alpha-SrSiO3, gap: HSE06 / the Bethe-Salpeter equation (on r2SCAN's bands, from HSE06's gap) / E_opt (lowest bright exciton, band gap from HSE06) 5.61 eV